Calculated properties

At the HSE06 hybrid DFT level, MgAuPd₂ [P4/mmm, #123] (remark: without LO-TO splitting) shows a highest optical phonon frequency at Γ of 227 cm^-1.
At the PET-OMat-S (machine-learned potential) level, LiCu₂VSe₂S₂ [P2, #3] shows an average volume per atom of 22.7 Å³/atom.
At the DFT-LDA level, KYSSe [R3m] shows an average volume per atom of 25.6 Å³/atom.
At the HSE06 hybrid DFT level, Mg₂ZnN₂ [C2/m, #12] shows a frequency of the lowest Γ-point optical mode (negative values denote imaginary frequencies) of 107.2 cm^-1.